- OZn, As incorporated on the O sublattice (As_O), charge 0, spin 1/2, about Cs symmetry, nucleus: Zn with 3 O at 1.95 to 1.97 Å and 1 As at 2.33 Å, 2.33 Å from the atom with the most spin, mean of 2 alike: PBEsol on HSE06 geometries (remark: the isotropic part lacks core polarization) isotropic hyperfine coupling constant of ⁶⁷Zn 9.57 MHz, ⁶⁷Zn dipolar hyperfine coupling T (A∥ = a_iso + 2T) 4.55 MHz
- GaInO₄Zn (P2/m), Zn-on-Ga antisite (Zn_Ga), Ga and Zn ordered in rows, charge 0, spin 1/2, about Cs symmetry, nucleus: Zn with 4 O at 1.94 to 1.98 Å, part of the defect, 2.52 Å from the atom with the most spin: r2SCAN on HSE06 geometries (remark: the isotropic part lacks core polarization) isotropic hyperfine coupling constant of ⁶⁷Zn -21.2 MHz, ⁶⁷Zn dipolar hyperfine coupling T (A∥ = a_iso + 2T) 4.44 MHz
- Si, substitutional In dopant next to a substitutional Zn dopant (In_Si–Zn_Si), charge 0, spin 1/2, about Cs symmetry, nucleus: Zn with 3 Si at 2.32 to 2.38 Å and 1 In at 2.89 Å, part of the defect, 2.38 Å from the atom with the most spin: DD-PBE0 on HSE06 geometries (remark: the cell is far too small for this state; the isotropic part lacks core polarization) isotropic hyperfine coupling constant of ⁶⁷Zn -9.26 MHz, ⁶⁷Zn dipolar hyperfine coupling T (A∥ = a_iso + 2T) 6.40 MHz